DFT results

1. tetragonal ditantalum silicide in #140: r²SCAN frequency of the lowest Γ-point optical mode (negative values denote imaginary frequencies) 110.1 cm^-1
2. rhombohedral SrY2Al9 in #166: DFT-LDA formation energy -0.37 eV per atom
3. monoclinic PdSnSeS2 in #12: DFT-LDA (remark: doubtful: it includes the strain energy of another functional's geometry) PdSnSe3–PdSnS3 mixing energy (C2/m endmembers as reference) -0.456 meV/atom
4. AlB2-type MnB2 in P6/mmm, +0.75% uniaxial strain along [1-100]: DFT-LDA net spin moment 0.00 μ_B/atom; vs lab value: unstrained MnB2 (AlB2 type, P6/mmm): saturation moment per atom = 0.0633 μB